Formula  Space group  Functional  Result
sulvanite Cu3NbTe4  P-43m, no. 215  r²SCAN+rVV10  occupation n_3d per Cu atom 9.8; Cu 3d-band center vs. VBM (occupied states) -2.58 eV; occupation n_4d per Nb atom 4.4; Nb 4d-band center vs. VBM (occupied states) -2.58 eV; occupation n_5s per Te atom 1.8; Te 5s-band center vs. VBM (occupied states) -11.34 eV
Ba2O6TaTi  Immm, no. 71  r²SCAN+U  occupation n_5p per Ba atom 5.9; Ba 5p-band center vs. VBM (occupied states) -12.81 eV; occupation n_3d per Ti atom 2.1; Ti 3d-band center vs. VBM (occupied states) -3.36 eV; occupation n_5d per Ta atom 2.4; Ta 5d-band center vs. VBM (occupied states) -5.83 eV
BeBr4CsLi  P21/m, no. 11  r²SCAN+rVV10  occupation n_5p per Cs atom 6.0; Cs 5p-band center vs. VBM (occupied states) -7.08 eV; occupation n_4p per Br atom 5.5; Br 4p-band center vs. VBM (occupied states) -1.82 eV
Ba3Ge4Zn4  Immm, no. 71  r²SCAN  occupation n_5p per Ba atom 6.0; occupied Ba 5p band center relative to the Fermi level -13.68 eV; occupation n_3d per Zn atom 10; occupied Zn 3d band center relative to the Fermi level -7.56 eV; occupation n_4s per Ge atom 1.7; occupied Ge 4s band center relative to the Fermi level -8.40 eV
BaCrIO6  P312  r²SCAN  occupation n_2p per O atom 5.0; O 2p-band center vs. VBM (occupied states) -3.55 eV
C13H12N4O2  P-1  r²SCAN+rVV10  occupation n_2p per N atom 3.3; N 2p-band center vs. VBM (occupied states) -5.16 eV
BaSrTe3Zn  Pnma, no. 62  r²SCAN+rVV10  occupation n_5p per Ba atom 6.0; Ba 5p-band center vs. VBM (occupied states) -12.87 eV; occupation n_3d per Zn atom 10; Zn 3d-band center vs. VBM (occupied states) -6.78 eV; occupation n_5s per Te atom 1.9; Te 5s-band center vs. VBM (occupied states) -10.19 eV
MoSi2Ta2  P4/mbm, no. 127  r²SCAN  occupation n_5d per Ta atom 4.2; occupied Ta 5d band center relative to the Fermi level -3.28 eV; occupation n_4d per Mo atom 5.4; occupied Mo 4d band center relative to the Fermi level -2.74 eV; occupation n_3p per Si atom 2.8; occupied Si 3p band center relative to the Fermi level -4.66 eV
CuKSnTe3  P21/m, no. 11  r²SCAN+rVV10  occupation n_3p per K atom 6.0; occupied K 3p band center relative to the Fermi level -14.47 eV; occupation n_3d per Cu atom 9.8; occupied Cu 3d band center relative to the Fermi level -2.50 eV; occupation n_5s per Sn atom 1.5; occupied Sn 5s band center relative to the Fermi level -7.61 eV
Cu2AgAu2Zn2  C2/m  r²SCAN  occupation n_3d per Cu atom 9.8; occupied Cu 3d band center relative to the Fermi level -2.93 eV; occupation n_4d per Ag atom 9.9; occupied Ag 4d band center relative to the Fermi level -5.05 eV; occupation n_5d per Au atom 9.8; occupied Au 5d band center relative to the Fermi level -4.91 eV
C12H32Br2NiO4S6  P-1  r²SCAN+rVV10  occupation n_3d per Ni atom 8.5; Ni 3d-band center vs. VBM (occupied states) -2.33 eV; occupation n_1s per H atom 0.6; H 1s-band center vs. VBM (occupied states) -6.35 eV; occupation n_2p per C atom 3.0; C 2p-band center vs. VBM (occupied states) -5.93 eV
antimony triselenide (Sb2Se3)  Fdd2, no. 43  r²SCAN+rVV10  occupation n_5s per Sb atom 1.9; Sb 5s-band center vs. VBM (occupied states) -8.74 eV; occupation n_5p per Sb atom 2.5; occupation n_4p per Se atom 4.4; Se 4p-band center vs. VBM (occupied states) -2.87 eV
Ba2InNi2  R-3m, no. 166  r²SCAN+rVV10  occupation n_5p per Ba atom 6.0; occupied Ba 5p band center relative to the Fermi level -14.26 eV; occupation n_3d per Ni atom 9.0; occupied Ni 3d band center relative to the Fermi level -1.58 eV; occupation n_5s per In atom 1.5; occupied In 5s band center relative to the Fermi level -6.15 eV
Au2CaGa2  I4/mmm, no. 139  r²SCAN  occupation n_5d per Au atom 9.6; occupied Au 5d band center relative to the Fermi level -5.04 eV; occupation n_4s per Ga atom 1.3; occupied Ga 4s band center relative to the Fermi level -6.73 eV; occupation n_4p per Ga atom 2.7; occupied Ga 4p band center relative to the Fermi level -3.19 eV
AgGd3S7Si  P63, no. 173  r²SCAN  occupation n_4d per Ag atom 9.7; Ag 4d-band center vs. VBM (occupied states) -3.90 eV; occupation n_5d per Gd atom 1.8; occupation n_4f per Gd atom 7.1; Gd 4f-band center vs. VBM (occupied states) -4.71 eV; occupation n_3p per Si atom 2.2
Na3Ca2TaS6  C2/m  r²SCAN  occupation n_5d per Ta atom 3.4; occupation n_3p per S atom 5.1; S 3p-band center vs. VBM (occupied states) -1.70 eV
FeNi  Pmma, no. 51  r²SCAN  occupation n_3d per Fe atom 6.7; occupied Fe 3d band center relative to the Fermi level -3.21 eV; occupation n_3d per Ni atom 8.8; occupied Ni 3d band center relative to the Fermi level -2.41 eV
Ga2MgPd4Y  R-3m, no. 166  r²SCAN  occupation n_4d per Y atom 1.9; occupied Y 4d band center relative to the Fermi level -2.77 eV; occupation n_4d per Pd atom 9.4; occupied Pd 4d band center relative to the Fermi level -3.44 eV; occupation n_4s per Ga atom 1.2; occupied Ga 4s band center relative to the Fermi level -6.95 eV
Sr4AuSn  C2/c  r²SCAN  occupation n_5d per Au atom 9.9; occupied Au 5d band center relative to the Fermi level -4.71 eV; occupation n_5s per Sn atom 1.8; occupied Sn 5s band center relative to the Fermi level -7.00 eV; occupation n_5p per Sn atom 4.4; occupied Sn 5p band center relative to the Fermi level -1.50 eV
Au2Pd3Zn4  C2/m, no. 12  r²SCAN  occupation n_4d per Pd atom 9.6; occupied Pd 4d band center relative to the Fermi level -2.96 eV; occupation n_5d per Au atom 9.8; occupied Au 5d band center relative to the Fermi level -5.10 eV; occupation n_3d per Zn atom 10; occupied Zn 3d band center relative to the Fermi level -7.61 eV
ordered CaPt2In0.5Al1.5  P-4m2, no. 115  r²SCAN  occupation n_3p per Al atom 2.3; occupied Al 3p band center relative to the Fermi level -3.49 eV
Br6GaK3Tl2  C2/m, no. 12  r²SCAN+rVV10  occupation n_3p per K atom 6.0; K 3p-band center vs. VBM (occupied states) -12.37 eV; occupation n_6s per Tl atom 2.0; Tl 6s-band center vs. VBM (occupied states) -3.38 eV; occupation n_6p per Tl atom 0.8; occupation n_4s per Ga atom 2.0
Cu5InSc6  Cmmm, no. 65  r²SCAN  occupation n_5p per In atom 3.0; occupied In 5p band center relative to the Fermi level -2.31 eV
FeScZr2  Pnma, no. 62  r²SCAN  occupation n_3d per Sc atom 1.8; occupied Sc 3d band center relative to the Fermi level -1.46 eV; occupation n_4d per Zr atom 3.2; occupied Zr 4d band center relative to the Fermi level -1.67 eV; occupation n_3d per Fe atom 6.9; occupied Fe 3d band center relative to the Fermi level -1.93 eV
C7H8ClNOZn  P212121, no. 19  r²SCAN+rVV10  occupation n_2p per N atom 3.7; N 2p-band center vs. VBM (occupied states) -4.62 eV; occupation n_1s per H atom 0.7; H 1s-band center vs. VBM (occupied states) -5.30 eV; occupation n_3d per Zn atom 10; Zn 3d-band center vs. VBM (occupied states) -4.52 eV
AlCuO8P2Rb  P21/c, no. 14  r²SCAN+U  occupation n_4p per Rb atom 6.0; Rb 4p-band center vs. VBM (occupied states) -8.36 eV; occupation n_3d per Cu atom 9.2; Cu 3d-band center vs. VBM (occupied states) -3.07 eV; occupation n_3p per Al atom 0.7; Al 3p-band center vs. VBM (occupied states) -5.42 eV
NbO7Y3  P-1, no. 2  r²SCAN  occupation n_4d per Y atom 1.1; Y 4d-band center vs. VBM (occupied states) -2.30 eV; occupation n_4d per Nb atom 2.5; Nb 4d-band center vs. VBM (occupied states) -3.74 eV; occupation n_2p per O atom 4.9; O 2p-band center vs. VBM (occupied states) -1.87 eV
Br2FeO3Sb2  P-1, no. 2  r²SCAN+U+rVV10  occupation n_2p per O atom 5.1; O 2p-band center vs. VBM (occupied states) -4.23 eV; occupation n_4p per Br atom 5.5; Br 4p-band center vs. VBM (occupied states) -2.24 eV
CsGdPo2  R-3m, no. 166  r²SCAN+rVV10  occupation n_5p per Cs atom 6.0; Cs 5p-band center vs. VBM (occupied states) -9.00 eV; occupation n_5d per Gd atom 1.8; Gd 5d-band center vs. VBM (occupied states) -2.07 eV; occupation n_4f per Gd atom 7.1; Gd 4f-band center vs. VBM (occupied states) -5.41 eV
AgPd2Sr4  Cm, no. 8  r²SCAN  occupation n_4d per Pd atom 9.7; occupied Pd 4d band center relative to the Fermi level -2.69 eV; occupation n_4d per Ag atom 9.9; occupied Ag 4d band center relative to the Fermi level -5.08 eV
MgNi3P2  C2/m, no. 12  r²SCAN  occupation n_3d per Ni atom 8.9; occupied Ni 3d band center relative to the Fermi level -2.54 eV; occupation n_3p per P atom 4.1; occupied P 3p band center relative to the Fermi level -5.15 eV
BiKO12P4  P21/c, no. 14  r²SCAN  occupation n_3p per P atom 1.1; P 3p-band center vs. VBM (occupied states) -5.70 eV; occupation n_2p per O atom 5.0; O 2p-band center vs. VBM (occupied states) -2.95 eV